First-principles data

[r2SCAN] NbRh5Si (P4/mmm), neutral Rh-on-Nb antisite, 28-atom cell, from the pure elements: E_f = 2.95 eV
[r2SCAN] tetragonal molybdenum cobalt nickel silicide MoCoNi2Si5 (I-4m2, no. 119), (100) facet, d_slab = 5.6 Å: E_surf = 1.87 J/m^2
[HSE06] In3AlN4 (Pmn21): calculated largest energy gap near the Fermi level = 1.359 eV, calculated energy separation between the highest filled and lowest empty states = 1.359 eV
[AM05] Zr2Zn2GaAl, (11-20) film, about 8 Å thick, with In for the outermost Al: D(E) averaged from about 0.2 eV below to about 0.2 eV above E_F = 0.618 states/eV per atom
[MACE-MPA-0 (machine-learned potential)] monoclinic gadolinium scandium oxide GdScO3 (P21/m, no. 11), (010) facet, d_slab = 7.7 Å: E_surf = 1.04 J/m^2
[PBEsol] cubic Ir-Sn compound IrSn2 (Fm-3m, no. 225), Pt-for-Ir substitution, sublattice concentration 1/8: substitutional energy = -0.75 eV
[vdW-DF2] monoclinic scandium iron silicide Sc2FeSi2 (C2/m, no. 12), Pb-for-Si substitution (3-fold site), sublattice concentration 1/12 (remark: doubtful: it includes the strain energy of another functional's geometry): substitutional energy = 2.68 eV
[HSE06] rutile-type O2Ru: D(E) averaged from about 0.4 eV below to about 0.4 eV above E_F = 0.237 states/eV per atom
[SCAN] Y3TaO7 (P-1), S substituting for O (site 4 of 7), 1 in 28: calculated largest energy gap near the Fermi level = 3.495 eV, calculated energy separation between the highest filled and lowest empty states = 3.495 eV
[r2SCAN+D3(BJ)] Hf3TiS3Se5, sheet: E_vac − E_VBM = 5.92 eV
[AM05] gamma-O5Ti3 (C2/c, no. 15), W-for-Ti substitution (site 1 of 2), with 4.17% tungsten: D(E) averaged from about 0.4 eV below to about 0.4 eV above E_F = 0.650 states/eV per atom
[PBEsol] YSc3Sb3Te (Amm2): formation enthalpy = -1.10 eV/atom
[HSEsol] PtSnTe (Pca21), (100) surface, 13.0 Å film (remark: doubtful: it includes the strain energy of another functional's geometry): E_surf = 0.97 J/m^2
[HSE06] monoclinic As (C2/m, no. 12): D(E) averaged from about 0.4 eV below to about 0.4 eV above E_F = 0.354 states/eV per atom
[PBEsol] orthorhombic Pb6S5Se (Pmmm, no. 47), Sb-for-S substitution (site 3 of 3), sublattice concentration 1/10 (remark: doubtful): net spin magnetisation per cell = 0.013 μ_B, largest local magnetic moment (spin contribution) = 0.003 μ_B
[r2SCAN] orthorhombic Cu-Zn-Al compound Cu4ZnAl3 (Pmma, no. 51), neutral Zn-on-Cu antisite (site 2 of 2), calculated in a cell of 32 atoms: average outward relaxation of the first-neighbor shell around the defect = 0.024 Å, largest host-atom relaxation distance = 0.120 Å
[r2SCAN] monoclinic ordered Ag2Cu2TiSe0.5S3.5 (Cm, no. 8), mid pair: pairwise interaction energy ΔE_int (positive = repulsive) = -0.020 eV
[HSE06] trigonal Al2InPSb2 (P3m1, no. 156), (11-20) facet, d_slab = 8.5 Å: E_surf = 0.43 J/m^2
[SCAN+rVV10] monoclinic HfSeTe (C2/m, no. 12), neutral interstitial H, 36-atom supercell, elemental reference states (remark: doubtful: it includes the strain energy of another functional's geometry): E_f = 0.95 eV
[DD-RSH-CAM] K2PdF6 (P-3m1), Ni substituting for Pd, 1 in 6: calculated largest energy gap near the Fermi level = 8.289 eV, calculated energy separation between the highest filled and lowest empty states = 8.289 eV
[HSE06] trigonal GeSSb4Te6 (P-3m1, no. 164), Bi-for-Sb substitution (next to 6 Te), sublattice concentration 1/12 (remark: doubtful: it includes the strain energy of another functional's geometry): substitutional energy = -0.30 eV
[MACE-MPA-0 (machine-learned potential)] monoclinic ordered Cs2Te0.5S0.5Se2 (Cm, no. 8): Voigt–Reuss–Hill shear modulus = 5.82 GPa, Young's modulus (Voigt–Reuss–Hill average) = 14.98 GPa, maximum phonon frequency at Γ (simulation cell) = 334.0 1/cm, Poisson's ratio ν_H in the Hill approximation = 0.287, longitudinal wave speed c_L in a polycrystal = 2.210 km s⁻¹, polycrystalline shear wave velocity = 1.208 km s⁻¹
[PET-MAD-S 1.6 (machine-learned potential)] ScHf2B6 (P-31m), Zr substituting for Hf, 1 in 12: substitutional energy = 0.04 eV
[r2SCAN] MgSnZn2O4 (Cm), neutral Zn-on-Sn antisite, 32-atom cell: calculated largest energy gap near the Fermi level = 1.716 eV, calculated energy separation between the highest filled and lowest empty states = 1.716 eV